Computed values

PET-OMAD-S+D3(BJ) (machine-learned potential) predicts that Pt3Cs2Te4 [Fmmm] (remark: doubtful: it relaxed to a cell whose proportions differ from the given one's by over 8%) has an E_form of -0.47 eV atom⁻¹.

r2SCAN+D3(BJ) gives substitutional H on the O site (site 1 of 3) in thortveitite-type Ca2As2O7 [C2/m] (substituted fraction x = 1/21) (remark: doubtful: the cell's symmetry or starting geometry may have kept it from a lower structure) an energy of substitution of 3.55 eV.

PBEsol gives Ga6N2As3Sb [Pmm2] a bulk modulus K of 83 GPa.

LDA predicts that the PdCo (10-11) surface [R-3m] (9.1-Å-thick slab) (remark: doubtful: it includes the strain energy of another functional's geometry) has an E_surf of 2.25 J/m².